Relaxed structures from a DFT study of the reaction Ru(PhEt)(chd)* → Ru(chd)* + PhEt* on Ru(10-15) precovered with 5.9 NH per nm²

They can include metastable forms and reference structures, such as a clean host or a free molecule. Learned potentials proposed many of the starting structures, and made any amorphous part.

A slab (H10N10Ru100), relaxed in rev-vdW-DF2 with the first 50 atoms held:
120
Lattice="14.2115 0 0 -6.4626 11.9131 0 0 0 25" pbc="T T F"
Ru 7.378 0.919 6
Ru 6.086 3.301 6
Ru 4.793 5.684 6
Ru 3.501 8.067 6
Ru 2.208 10.449 6
Ru 0.273 0.148 6.134
Ru -1.02 2.53 6.134
Ru -2.312 4.913 6.134
Ru -3.605 7.296 6.134
Ru -4.897 9.678 6.134
Ru 4.793 1.058 6.803
Ru 3.501 3.441 6.803
Ru 2.208 5.824 6.803
Ru 0.916 8.206 6.803
Ru -0.377 10.589 6.803
Ru 11.899 0.287 6.937
Ru 10.607 2.67 6.937
Ru 9.314 5.053 6.937
Ru 8.022 7.435 6.937
Ru 6.729 9.818 6.937
Ru 2.208 1.198 7.607
Ru 0.916 3.581 7.607
Ru -0.377 5.963 7.607
Ru -1.669 8.346 7.607
Ru -2.962 10.729 7.607
Ru 9.314 0.427 7.741
Ru 8.022 2.81 7.741
Ru 6.729 5.192 7.741
Ru 5.437 7.575 7.741
Ru 4.144 9.957 7.741
Ru -0.377 1.338 8.411
Ru -1.669 3.72 8.411
Ru -2.962 6.103 8.411
Ru -4.254 8.485 8.411
Ru -5.547 10.868 8.411
Ru 6.729 0.567 8.544
Ru 5.437 2.949 8.544
Ru 4.144 5.332 8.544
Ru 2.852 7.714 8.544
Ru 1.559 10.097 8.544
Ru 11.25 1.477 9.214
Ru 9.957 3.86 9.214
Ru 8.665 6.242 9.214
Ru 7.372 8.625 9.214
Ru 6.08 11.008 9.214
Ru 4.144 0.706 9.348
Ru 2.852 3.089 9.348
Ru 1.559 5.471 9.348
Ru 0.267 7.854 9.348
Ru -1.026 10.237 9.348
Ru 8.662 1.615 9.983
Ru 7.398 4 10.021
Ru 6.095 6.403 10.025
Ru 4.783 8.765 9.982
Ru 3.513 11.156 10.028
Ru 1.586 0.833 10.119
Ru 0.262 3.246 10.131
Ru -1.039 5.598 10.13
Ru -2.306 7.984 10.103
Ru -3.607 10.371 10.115
Ru 6.069 1.745 10.787
Ru 4.767 4.136 10.795
Ru 3.489 6.526 10.801
Ru 2.21 8.9 10.801
Ru 0.901 11.293 10.783
Ru 13.168 0.976 10.927
Ru 11.882 3.377 10.938
Ru 10.575 5.735 10.913
Ru 9.274 8.107 10.929
Ru 8.014 10.509 10.928
Ru 0.895 6.641 11.53
Ru 3.467 1.88 11.646
Ru 2.182 4.234 11.634
Ru -0.427 9.043 11.64
Ru -1.734 11.421 11.611
Ru 7.99 5.871 11.747
Ru 9.302 3.56 11.787
Ru 6.742 8.241 11.781
Ru 10.635 1.113 11.879
Ru 5.443 10.691 11.874
Ru 0.94 2.003 12.348
Ru -3.01 9.133 12.308
Ru -1.655 6.875 12.384
Ru -4.188 11.564 12.368
Ru 6.63 3.646 12.469
Ru -0.281 4.502 12.462
Ru 5.407 5.947 12.478
Ru 7.881 1.245 12.554
Ru 4.069 8.348 12.608
Ru 2.705 10.746 12.562
Ru 11.318 4.679 13.133
Ru 9.984 6.951 13.073
Ru 8.76 9.291 13.138
Ru 5.459 1.435 13.231
N 9.496 2.159 13.207
N 5.734 9.196 13.226
Ru 12.673 2.18 13.284
Ru 4.226 3.802 13.251
Ru 2.868 6.164 13.311
Ru 0.281 11.027 13.262
Ru 7.451 11.801 13.283
N 11.789 0.231 13.377
Ru 1.575 8.572 13.381
N 1.476 4.709 13.534
N -0.461 8.132 13.541
N -1.335 3.998 14.115
N -5.095 10.995 14.082
N 0.17 1.617 14.204
H 9.762 2.321 14.186
H 6.021 9.349 14.201
H 4.85 11.878 14.248
H 1.572 3.997 14.277
H -0.983 8.631 14.282
N 3.164 7.813 14.364
N 1.788 10.363 14.381
H -0.929 4.195 15.038
H -4.69 11.238 14.993
H 0.522 1.769 15.158
H 3.507 8.031 15.307
H 2.119 10.512 15.34
